DFT results

HSE12 predicts that Sc2SiO5 (Cmc21) has a calculated VBM–CBM gap of 6.53 eV.
HSE gives Zn2CoSn (P63/mmc) a calculated VBM–CBM gap of 0.00 eV.
r2SCAN+rVV10 predicts that GeSiC₂ (P6̄m2) (at 1.5 GPa) has a calculated VBM–CBM gap of 1.61 eV.
HISS predicts that Pb₂MnI₆ (lead manganese iodide) (P3̄1m) has a calculated VBM–CBM gap of 3.41 eV.
HSE06+D3(BJ) predicts that HfSSe (P3m1) (-2.4% biaxial strain in the (0001) plane) has a calculated VBM–CBM gap of 0.36 eV.
DFT-LDA gives MgZrO3 (R-3c) a calculated VBM–CBM gap of 4.00 eV.
HISS gives TaAs₂ (tantalum arsenide) (P6₄22) a calculated VBM–CBM gap of 0.00 eV.
HSEsol predicts that the Ru-Pd compound Ru₇Pd (Im3̄m) (using the Fe₇Pd cell parameters) has a calculated VBM–CBM gap of 0.00 eV.
HSE predicts that LaScPS (R3m) (using the LaYPS cell parameters) has a calculated VBM–CBM gap of 0.00 eV.
r²SCAN gives Lu₃AsS₂ (P3̄m1) a calculated VBM–CBM gap of 0.00 eV.
HSEsol gives InS (R3m) (-2.4% biaxial strain in the (0001) plane) a calculated VBM–CBM gap of 2.04 eV. Experiment gives unstrained InS (β, orthorhombic, Pnnm) a band gap of 2.07 eV (indirect).
HSE gives InAl₂BAs₄ (P3m1) (using the InAl₂BP₄ cell parameters) a calculated VBM–CBM gap of 0.22 eV.
SCAN predicts that SnSiO₄ (Cmmm) (at 10 GPa) has a calculated VBM–CBM gap of 3.42 eV.
BLYP gives the Pt-Au compound PtAu (R3̄m) a calculated VBM–CBM gap of 0.00 eV. In experiments on Au0.5Pt0.5 (alloy), the band gap is 0 eV (metallic, no gap).
WC gives wurtzite ZnS (uniaxial ε_[11̄00] = -4.5%, ε_⊥ = 0) a calculated VBM–CBM gap of 2.13 eV. In experiments on unstrained ZnS (2H, P63mc), the band gap is 3.91 eV (2 K, gap at Gamma).
GGA-PBEsol gives Zr₂Al₃Ge (zirconium aluminum germanide) (Pmm2) a calculated VBM–CBM gap of 0.00 eV.
rev-vdW-DF2 gives ZrHfSe₂Te₂ (P2/m) (using the ZrTiSe₂Te₂ cell parameters) a calculated VBM–CBM gap of 0.00 eV.
GW (G₀W₀@r2SCAN) predicts that fluorite-type SrCl₂ (Fm3̄m) ([110] axis strained uniaxially by -2.4%) has a calculated VBM–CBM gap of 7.87 eV. When unstrained SrCl2 (Fm-3m) is measured, the band gap is 7.5 eV.
HSE predicts that Sn2PtSe6 (P-3m1) has a calculated VBM–CBM gap of 0.49 eV.
rMS-RPBEl gives VAlO₂ (vanadium aluminum oxide) (R3̄m) a calculated VBM–CBM gap of 0.00 eV.
HSE gives Fr₄Au₄Se₃S (Imm2) (at 4.5 GPa) a calculated VBM–CBM gap of 2.42 eV.
HISS predicts that TiNiGe (titanium nickel germanide) (Pnma) (+1.5% (001) biaxial strain) has a calculated VBM–CBM gap of 0.00 eV.
r2SCAN+rVV10 gives Sb₂SSeTe (P2₁/m) a calculated VBM–CBM gap of 0.25 eV.
DFT-LDA predicts that SiGe₇ (P4̄m2) (at 8 GPa) has a calculated VBM–CBM gap of 0.18 eV.